Simulation summary

Ni6Be3Si2 in R-3m; r2SCAN; calculated density: 6.77 g/cm³; energy relative to competing phases: 58 meV/atom; E_coh: 4.87 eV per atom; density of states at the Fermi level: 0.50 per eV per atom